First-principles data

We ran PBEsol ΔSCF on r2SCAN+rVV10 geometries on a surface Hf atom (bonded to 4 O and 2 F, and to F of the adsorbate; 0.9 Å below the adsorbate-free surface's top heavy atom) beside reacted MoF6 (split into F5Mo (on Hf and O) and F (on Hf)) on fluorinated monoclinic HfO2(001), with 7.6 bridging F per nm² (coverage 0.95 per nm²) (remark: its lab check passed, but had no case like this; one of several forms of this termination; the surface is metastable, as it has a lower form; its calibration, in a metal, may not carry over; other products may be lower; less sure for a transition metal in a compound) and found that its Hf 4f7/2 BE (vs. E_vac of the adsorbate-free surface, one-point calibration to experiment) is 22.84 eV.